Ba2Nb2O8Sr [R-3m, #166] by DD-RSH-CAM => calculated Eg 7.53 eV